Calculations on Co1 Pt1 Si2 (#26) with DFT (PBEsol) yield a formation energy of -0.72 eV/atom.
Calculations on LaSeI (Pnma) with MACE-MPA-0 (machine-learned potential) yield a formation energy of -1.84 eV/atom.
Calculations on Ga2 O6 Sn1 Zn1 (#187) with rev-vdW-DF2 yield a formation energy of -1.51 eV/atom.
With r2SCAN meta-GGA, we obtain for Mn12Si5 (R32) (remark: doubtful: it includes the strain energy of another functional's geometry) a formation energy of -0.14 eV/atom.
Calculations on Al4 Au2 Pd1 Pt1 Sr2 (#38) with r2SCAN meta-GGA yield a formation energy of -0.81 eV/atom.
With vdW-DF-cx, we obtain for Al4 Co2 Fe1 (#107) (remark: doubtful: it includes the strain energy of another functional's geometry) a formation energy of -0.27 eV/atom.
With PET-OMAD-S (machine-learned potential), we obtain for Be1 Cd1 Se3 Zn1 (#44) a formation energy of -0.64 eV/atom.
Calculations on Cd4 Hg2 Se1 Te5 (#8) with vdW-DF3-opt1 (remark: doubtful: it includes the strain energy of another functional's geometry) yield a formation energy of -0.28 eV/atom.
With HSE06 hybrid DFT, we obtain for Be1 Na2 P2 Sn1 (#156) a formation energy of -0.41 eV/atom.
Calculations on Pd4Al3Ga3 (Pm) (Pm order with 50% unlike pairs) with DFT (PBEsol) yield a formation energy of -0.67 eV/atom.
With HSE06 hybrid DFT, we obtain for Al1 Hf5 In4 (#123) a formation energy of -0.26 eV/atom.
Calculations on ZrSn3S8 (P3m1) with HSE06+D3(BJ) (remark: doubtful: it includes the strain energy of another functional's geometry) yield a formation energy of -0.90 eV/atom.
Calculations on Al1 Co3 Nb2 (#123) with PET-OMat-S (machine-learned potential) yield a formation energy of -0.25 eV/atom.
Calculations on CrTe3Se8 (P-3m1) with r²SCAN+rVV10 yield a formation energy of -0.16 eV/atom.
With OFR2, we obtain for Co4PdRu3 (P-6m2) (remark: not the ground state) a formation energy of 0.19 eV/atom.
Calculations on Ag2 In1 Sb1 Se4 (#67) with HSE06 hybrid DFT (remark: doubtful: it includes the strain energy of another functional's geometry) yield a formation energy of -0.30 eV/atom.